Simulation summary

Compound	Symmetry	System	Theory	Density of states within about 0.4 eV of the Fermi level [states/eV per atom]
Ir1 Sn2 Zr6	P-62m	In(Sn), 1 out of 6	DFT (PBEsol)	1.008